At the LDA level, cadmium replacing calcium (Cd_Ca) in Ca₂Pd₆As₃ in P31m (substituted fraction x = 1/6) (remark: doubtful: it includes the strain energy of another functional's geometry) shows a substitution energy of 2.86 eV.